Simulation summary

Q: What does LAK on r2SCAN geometries give for an In atom (neighbours O at 2.10, 2.10, 2.19, 2.21, 2.22 and 2.35 Å; nearest metal In at 3.23 Å; 4.65 Å from the defect) at an O vacancy holding one H (charge 0; as H on metal; the missing O was bonded to 2 In and 1 Zn; nearest metals In at 1.9 Å, In at 2.3 Å, Zn at 2.4 Å, In at 3.2 Å and Zn at 3.3 Å) in low-density a-InGaZnO4 model with ρ = 5.53 g·cm⁻³ (remark: not checked against measurements; a learned potential made the glass; the isotropic part lacks core polarization; this form is never the stable one in HSE06)?
A: The a_iso(¹¹⁵In) is 62.5 MHz, the principal hyperfine parameter Aii of ¹¹⁵In (smallest in magnitude) is 61.2 MHz, the ¹¹⁵In A-tensor principal value (middle by absolute value) is 62.0 MHz and the ¹¹⁵In A-tensor principal value (largest by absolute value) is 64.2 MHz.